First-principles data

Crystal & Space group & Theory & Result \\
\hline
NaSr$_{2}$NpO$_{6}$ & P2$_{1}$/c & r²SCAN & atomic volume 14.9 Å^3/atom \\
Ta$_{2}$OCl$_{8}$ & C2/m & r²SCAN+rVV10 & electron DOS effective mass 10 m_e; conduction band effective density of states N$_{c}$ at 300 K 8.3e+20 cm⁻³; CB1–CB2 separation 0.00 eV; effective mass of a hole (m*$_{h}$) 3.5 m_e; hole DOS mass m$_{dh}$ 3.8 m_e; N$_{v}$ at 300 K 1.8e+20 cm⁻³ \\